At the r2SCAN+rVV10 level, the reaction EtOH → OEt* + H* (by O-H scission; EtOH = ethanol) on bare C54 TiSi2(001) surface (simulation cell cross-section 1.57 nm²) (remark: this method missed its lab check on barriers; the slab has a lower form) shows a surface reaction barrier starting from the adsorbed state of 0.54 eV and an apparent activation energy relative to the separated reactants of -0.70 eV.

According to PBEsol ΔSCF on r2SCAN+rVV10 geometries, a surface O atom (bonded to 2 Hf, and to Hf of the adsorbate; 0.9 Å below the adsorbate-free surface's top heavy atom) beside reacted HfCp(NMe2)3 (split into C9H17HfN2 (on O) and C2H7N (with H from the slab, with no bond to the surface)) on amorphous HfO2 with 6.7 OH per nm² (coverage 0.84 per nm²) (remark: its lab check passed, but had no case like this; one small patch, and a learned potential made the glass; other products may be lower) has a binding energy Eb of the oxygen 1s level with respect to the vacuum level of the surface without adsorbates (calibrated to one measured line) of 534.40 eV and an O 1s chemical shift referenced to the substrate's own O 1s line of -0.11 eV.

According to RPBE on rescaled r2SCAN geometries, an excess nitrogen atom in a-W2N (averaged over cells, 50% occupancy of the most stable site in equilibrium with ideal N2 gas) (remark: not checked against measurements; the glass itself settled at a site, which makes this unsure; a learned potential made the glass) has a log10 gas pressure (bar, 25 °C) of -20.7, a log10 gas pressure (bar, 100 °C) of -14.7 and a log10 gas pressure (bar, 400 °C) of -4.1.

According to r2SCAN ΔSCF on r2SCAN+rVV10 geometries, a Ti atom (in ITi; bonded to I, and to 2 O and 2 Ru of the surface) of reacted TiI4 (split into ITi (on O and Ru) and 3 × I (on Ru)) on Ru(0001), with a quarter layer of O in hcp hollows (2×2) (coverage 0.99 per nm²) (remark: its lab check passed, but had no case like this; its calibration, in a metal, may not carry over; other products may be lower; less sure for a transition metal in a compound) has a Ti 2p3/2 core-level binding energy relative to EF (calibrated against one experimental peak) of 454.84 eV.